First-principles data

polar orthorhombic (Pca21) HfO₂ with Er on 6.25% of the cation sites and compensating vacancies on 1.56% of the O sites, (111) layer under equibiaxial strain of 0%, one Hf₃₀Er₂O₆₃ special quasi-random cell, domain-wall-free polarization reversal through the tetragonal phase / DFT (LDA) (remark: not checked against measurements) / polarisation switching barrier 60.8 meV per formula unit / end-point energy difference of the switching path (final minus initial) at fixed dopant arrangement 14.2 meV per formula unit / P_sp (half the switching charge along c) 52.0 μC/cm²
wurtzite Al₀.₆₇Sc₀.₃₃N with 8.33% Ca and 8.33% Si on the cation sublattice, zero stress, one Al₂₄Sc₁₆Si₄Ca₄N₄₈ SQS supercell, best unconstrained minimum-energy path found for switching 48 f.u. / HSE06 on r²SCAN+rVV10 geometries (remark: not checked against measurements) / polarisation switching barrier 56.5 meV per formula unit
polar orthorhombic (Pca21) ZrO2 with Ba on 6.25% of the cation sites and Ta on 12.5% of the cation sites, stress-free, one quasi-random Zr26Ta4Ba2O64 cell, uniform polarization reversal with the polar and spacer layers swapping roles / DFT (LDA) (remark: not checked against measurements) / polarisation switching barrier 38.0 meV per formula unit / end-point energy difference of the switching path (final minus initial) at fixed dopant arrangement -1.1 meV per formula unit / P_sp (half the switching charge along c) 51.9 μC/cm²
polar orthorhombic (Pca21) Hf0.5Zr0.5O2 with Ba on 3.12% of the cation sites and compensating vacancies on 1.56% of the O sites, (111) film at 0% biaxial strain, one quasi-random Zr16Hf15BaO63 cell, lowest unconstrained path found for polarization reversal in 32 formula units / DFT (LDA) (remark: not checked against measurements) / polarisation switching barrier 49.4 meV per formula unit
o-ZrO₂ (Pca2_1) anion-doped with Se on 1.56% of the anion sublattice, σ = 0, Zr₃₂O₆₃Se cell, uniform +P → tetragonal → −P switching / DFT (LDA) (remark: not checked against measurements; the tetragonal structure is distorted) / polarisation switching barrier 56.3 meV per formula unit / end-point energy difference of the switching path (final minus initial) at fixed dopant arrangement 0.0 meV per formula unit / P_sp (half the switching charge along c) 58.8 μC/cm²
wurtzite AlN:Si with 6.25% cation-site substitution and 2.08% of cation sites vacant for charge compensation, (0001) film, in-plane biaxial strain +2%, a single quasi-random Al₄₄Si₃N₄₈ configuration, best (lowest) unconstrained path found for reversing P in 48 f.u. / DFT (LDA) (remark: not checked against measurements) / polarisation switching barrier 65.1 meV per formula unit
wurtzite GaN with 4.17% Be and 4.17% Sn on the cation sublattice, fully relaxed, one Ga₄₄Be₂Sn₂N₄₈ SQS, uniform switching through the layered hexagonal (P6_3/mmc) structure / HSE06 on r²SCAN+rVV10 geometries (remark: not checked against measurements) / polarisation switching barrier 464.2 meV per formula unit
polar orthorhombic (Pca21) Hf0.5Zr0.5O2 with Al on 6.25% of the cation sites and Ta on 6.25% of the cation sites, (001) film at -2% biaxial strain, one quasi-random Hf14Zr14Al2Ta2O64 cell, uniform polarization reversal through the tetragonal structure / HSE06 on r²SCAN+rVV10 geometries (remark: not checked against measurements; the tetragonal structure is distorted) / polarisation switching barrier 58.7 meV per formula unit
w-BeO, stress-free, uniform polarization reversal through the layered hexagonal structure / RPA@r²SCAN on r²SCAN+rVV10 geometries (remark: not checked against measurements; the saddle didn't fully converge; the band's highest image may be no saddle) / polarisation switching barrier 308.7 meV per formula unit
polar orthorhombic (Pca21) Hf₀.₇₅Zr₀.₂₅O₂ with Ba on 6.25% of the cation sites and compensating vacancies on 3.12% of the O sites, zero stress, one Hf₂₃Zr₇Ba₂O₆₂ SQS supercell, best unconstrained minimum-energy path found for switching 32 f.u. / r²SCAN+rVV10 (remark: not checked against measurements) / polarisation switching barrier 22.3 meV per formula unit
polar Pca2₁ phase of HfO₂ doped with C on 1.56% of anion sites and compensated by vacancies on 1.56% of O sites, polarization flipped uniformly in a stress-free Hf₃₂CO₆₂ cell, Pbcm route with oxygen moving to the other side of the cation planes / DFT (LDA) (remark: not checked against measurements) / polarisation switching barrier 186.4 meV per formula unit / end-point energy difference of the switching path (final minus initial) at fixed dopant arrangement 0.2 meV per formula unit / P_sp (half the switching charge along c) 73.7 μC/cm²
wurtzite Al₀.₇₅Sc₀.₂₅N:Zr with 6.25% cation-site substitution and 2.08% of cation sites vacant for charge compensation, (0001)-oriented film at -2% epitaxial strain, biaxial, one Al₃₂Sc₁₂Zr₃N₄₈ special quasirandom structure, uniform switching through the hexagonal layered (h-BN-type) phase / DFT-PBEsol (remark: not checked against measurements) / polarisation switching barrier 276.5 meV per formula unit / end-point energy difference of the switching path (final minus initial) at fixed dopant arrangement 8.5 meV per formula unit / P_sp (half the switching charge along c) 113.5 μC/cm²
w-ZnO:Co with Co at 8.33% of cation sites, zero stress, one Zn₄₄Co₄O₄₈ SQS supercell, best unconstrained minimum-energy path found for switching 48 f.u. / HSE06 on r²SCAN+rVV10 geometries (remark: not checked against measurements; a structure has almost no gap, so the k-mesh may be too coarse) / polarisation switching barrier 55.0 meV per formula unit
polar orthorhombic (Pca21) Hf₀.₅Zr₀.₅O₂ with Sr on 6.25% of the cation sites and compensating vacancies on 3.12% of the O sites, (111) film, in-plane biaxial strain +2%, a single quasi-random Hf₁₅Zr₁₅Sr₂O₆₂ configuration, best (lowest) unconstrained path found for reversing P in 32 f.u. / DFT-PBEsol (remark: not checked against measurements; a lower form of the start was found late in this method) / polarisation switching barrier 30.2 meV per formula unit
wurtzite AlN with Sr on 4.17% of the cation sites and Hf on 4.17% of the cation sites, stress-free, one quasi-random Al44Sr2Hf2N48 cell, lowest unconstrained path found for polarization reversal in 48 formula units / r²SCAN+rVV10 (remark: not checked against measurements) / polarisation switching barrier 77.6 meV per formula unit
wurtzite AlN with 16.7% Mg and 16.7% Zr on the cation sublattice, (0001) film, in-plane biaxial strain +3%, a single quasi-random Al₃₂Mg₈Zr₈N₄₈ configuration, best (lowest) unconstrained path found for reversing P in 48 f.u. / DFT (LDA) (remark: not checked against measurements) / polarisation switching barrier 38.4 meV per formula unit
polar orthorhombic (Pca21) Hf₀.₅Zr₀.₅O₂ with Zn on 3.12% of the cation sites and compensating vacancies on 1.56% of the O sites, (001) film, in-plane biaxial strain +2%, a single quasi-random Zr₁₆Hf₁₅ZnO₆₃ configuration, best (lowest) unconstrained path found for reversing P in 32 f.u. / DFT (LDA) (remark: not checked against measurements; the path passes a structure below both polar states; its saddle is one of uniform reversal) / polarisation switching barrier 22.7 meV per formula unit
wurtzite AlN with 25% Mg and 12.5% Ta on the cation sublattice, (0001)-oriented film at -3% epitaxial strain, biaxial, one Al₃₀Mg₁₂Ta₆N₄₈ special quasirandom structure, uniform switching through the hexagonal layered (h-BN-type) phase / r²SCAN+rVV10 (remark: not checked against measurements) / polarisation switching barrier 456.7 meV per formula unit / end-point energy difference of the switching path (final minus initial) at fixed dopant arrangement -1.1 meV per formula unit / P_sp (half the switching charge along c) 138.4 μC/cm²
wurtzite GaN with 16.7% Ca and 16.7% Zr on the cation sublattice, (0001)-oriented film at -2% epitaxial strain, biaxial, one Ga₃₂Ca₈Zr₈N₄₈ special quasirandom structure, uniform switching through the hexagonal layered (h-BN-type) phase / HSE06 on r²SCAN+rVV10 geometries (remark: not checked against measurements) / polarisation switching barrier 405.0 meV per formula unit
polar orthorhombic (Pca21) Hf₀.₅Zr₀.₅O₂ with Lu on 6.25% of the cation sites and compensating vacancies on 1.56% of the O sites, 0% biaxially strained (111) film, disorder represented by a single Hf₁₅Zr₁₅Lu₂O₆₃ SQS, concerted polarization flip, polar and spacer layers exchanging roles / r²SCAN+rVV10 (remark: not checked against measurements) / polarisation switching barrier 50.0 meV per formula unit / end-point energy difference of the switching path (final minus initial) at fixed dopant arrangement 14.0 meV per formula unit / P_sp (half the switching charge along c) 49.3 μC/cm² / out-of-plane spontaneous polarization 28.7 μC/cm²
polar orthorhombic (Pca21) ZrO₂ with Tb on 6.25% of the cation sites and compensating vacancies on 1.56% of the O sites, zero stress, one Zr₃₀Tb₂O₆₃ SQS supercell, best unconstrained minimum-energy path found for switching 32 f.u. / r²SCAN+rVV10 (remark: not checked against measurements) / polarisation switching barrier 16.6 meV per formula unit
polar orthorhombic (Pca21) HfO₂ with Be on 3.12% of the cation sites and compensating vacancies on 1.56% of the O sites, (001)-oriented film at +2% epitaxial strain, biaxial, one Hf₃₁BeO₆₃ special quasirandom structure, uniform switching through the Pbcm phase, oxygen ions passing through the cation planes / DFT-PBEsol (remark: not checked against measurements) / polarisation switching barrier 171.2 meV per formula unit / end-point energy difference of the switching path (final minus initial) at fixed dopant arrangement 17.2 meV per formula unit / P_sp (half the switching charge along c) 73.1 μC/cm²
w-ZnS:Cd with Cd at 41.7% of cation sites, zero stress, one Zn₂₈Cd₂₀S₄₈ SQS supercell, best unconstrained minimum-energy path found for switching 48 f.u. / r²SCAN+rVV10 (remark: not checked against measurements) / polarisation switching barrier 78.5 meV per formula unit
wurtzite AlN with 16.7% Ca and 16.7% Zr on the cation sublattice, (0001)-oriented film at +1% epitaxial strain, biaxial, one Al₃₂Ca₈Zr₈N₄₈ special quasirandom structure, uniform switching through the hexagonal layered (h-BN-type) phase / DFT-r2SCAN (remark: not checked against measurements) / polarisation switching barrier 258.9 meV per formula unit / end-point energy difference of the switching path (final minus initial) at fixed dopant arrangement -15.6 meV per formula unit / P_sp (half the switching charge along c) 105.6 μC/cm²
wurtzite GaN with 16.7% Ca and 16.7% Ti on the cation sublattice, (0001) film, in-plane biaxial strain +2%, a single quasi-random Ga₃₂Ca₈Ti₈N₄₈ configuration, best (lowest) unconstrained path found for reversing P in 48 f.u. / DFT-r2SCAN (remark: not checked against measurements) / polarisation switching barrier 70.7 meV per formula unit
polar orthorhombic (Pca21) HfO₂ with Gd on 12.5% of the cation sites and F on 6.25% of the anion sites, fully relaxed at zero stress, one Hf₂₈Gd₄O₆₀F₄ special quasirandom structure, uniform switching path that exchanges the polar and spacer layers / DFT (LDA) (remark: not checked against measurements; another path to the same state is lower) / polarisation switching barrier 153.0 meV per formula unit
polar orthorhombic (Pca21) Hf₀.₅Zr₀.₅O₂ with Er on 6.25% of the cation sites and compensating vacancies on 1.56% of the O sites, (111) layer under equibiaxial strain of -2%, one Hf₁₅Zr₁₅Er₂O₆₃ special quasi-random cell, domain-wall-free polarization reversal through the tetragonal phase / DFT-PBEsol (remark: not checked against measurements) / polarisation switching barrier 40.9 meV per formula unit / end-point energy difference of the switching path (final minus initial) at fixed dopant arrangement 16.4 meV per formula unit / P_sp (half the switching charge along c) 52.6 μC/cm²
polar orthorhombic (Pca21) ZrO2 with Ba on 3.12% of the cation sites and Nb on 6.25% of the cation sites, stress-free, one quasi-random Zr29Nb2BaO64 cell, uniform polarization reversal with the polar and spacer layers swapping roles / DFT (LDA) (remark: not checked against measurements) / polarisation switching barrier 33.7 meV per formula unit / end-point energy difference of the switching path (final minus initial) at fixed dopant arrangement 0.0 meV per formula unit / P_sp (half the switching charge along c) 56.6 μC/cm²
cation-codoped polar orthorhombic ZrO₂ containing Mg (3.12% of cation sites) and Nb (6.25% of cation sites), unstressed, one Zr₂₉Nb₂MgO₆₄ SQS, uniform polarization inversion, polar → tetragonal → reversed polar / DFT-r2SCAN (remark: not checked against measurements) / polarisation switching barrier 32.4 meV per formula unit / end-point energy difference of the switching path (final minus initial) at fixed dopant arrangement -0.5 meV per formula unit / P_sp (half the switching charge along c) 51.1 μC/cm²
polar orthorhombic (Pca21) HfO₂ with Ba on 6.25% of the cation sites and compensating vacancies on 3.12% of the O sites, (001) film, in-plane biaxial strain -2%, a single quasi-random Hf₃₀Ba₂O₆₂ configuration, best (lowest) unconstrained path found for reversing P in 32 f.u. / r²SCAN+rVV10 (remark: not checked against measurements; the path passes a structure below both polar states) / polarisation switching barrier 13.3 meV per formula unit
polar Pca2₁ phase of Hf₀.₅Zr₀.₅O₂ with 12.5 cat.% Ce, (001)-oriented film at 0% epitaxial strain, biaxial, one Hf₁₄Zr₁₄Ce₄O₆₄ special quasirandom structure, uniform switching through the Pbcm phase, oxygen ions passing through the cation planes / DFT-r2SCAN (remark: not checked against measurements) / polarisation switching barrier 160.4 meV per formula unit / end-point energy difference of the switching path (final minus initial) at fixed dopant arrangement 0.1 meV per formula unit / P_sp (half the switching charge along c) 72.4 μC/cm²
polar orthorhombic (Pca21) Hf0.75Zr0.25O2 with Y on 12.5% of the cation sites and compensating vacancies on 3.12% of the O sites, stress-free, one quasi-random Hf21Zr7Y4O62 cell, lowest unconstrained path found for polarization reversal in 32 formula units / DFT-PBEsol (remark: not checked against measurements; its saddle is one of uniform reversal) / polarisation switching barrier 30.6 meV per formula unit